Formula & Space group & Functional & Sizes of spin moments (with spin-orbit coupling, Os) [μB] \\
\hline
KOsOF4 & C2/m & DFT (r2SCAN) & 1.02 \\